DFT results

When tetragonal Mn2Co3Ni3 (P-4m2, tetragonal) (uniaxial strain ε = +1% along [001]) is calculated with MEAM (force field), the volume is 11 Å³/atom.

We ran PBEsol on W7Ta (P-4m2) and found that its volume is 16 Å³/atom.

We ran r2SCAN on rhombohedral WTaCSi (R3m, rhombohedral) and found that its density of states N(E) averaged over approximately E_F ± 0.2 eV is 0.695 states/eV per atom and its Fermi velocity averaged over the Fermi surface is 4.355 10⁵ m/s.

When Ag2PdBr4 (P4/mmm) is calculated with PBEsol, the density ρ is 6.133 g/cm³, the mean nearest-neighbour (NN) spacing is 2.593 Å, the lattice parameter along the a axis is 6.947 Å, the lattice parameter c is 3.601 Å and the average of the 8 shortest interatomic distances from the Ag site is 3.046 Å.

We ran PET-OMat-S (machine-learned potential) on monoclinic GeSi2O6 (C2, monoclinic) (uniaxial strain ε = +1% along [001]) and found that its volume is 14 Å³/atom.

When rhombohedral BaNiSe2 (R-3m, rhombohedral) is calculated with PBEsol (remark: doubtful), the hole effective mass (harmonic mean over directions) is 1.026 m₀.

We ran PBE on LuNiGe2 (Immm) and found that its largest atomic spin magnetic moment is 0.000 μB.

We ran PBE on orthorhombic ordered Hf0.25Ti0.75Si (Pmmm, orthorhombic) and found that its density of states N(E) averaged over approximately E_F ± 0.2 eV is 0.536 states/eV per atom.